Calculated properties

Formula  Space group  Method  Remark  Formation energy [eV per atom]
tetragonal SrAu2ZnGa  #119  optB86b-vdW  -  -0.56
Nb2WTiSi4  Pmm2  MACE-MPA-0 (machine-learned potential)  doubtful: it relaxed to a cell whose proportions differ from the given one's by over 8%  -0.30